With DD-r2SCANH with spin-orbit coupling, we obtain for NbSF3 in Imm2 a DD-r2SCANH minimum direct gap minus fundamental gap of 0.02 eV.
With r2SCAN+rVV10, we obtain for Hg2AuSc3N2 in P-3m1, No. 164 a hyperbolic bandwidth of 0.09 eV, a chroma of 2, a L* colour parameter of 78, an a* value of 2, a b* (yellowness/blueness) of 1 and a smallest eigenvalue of the plasma frequency tensor of 1.52 eV.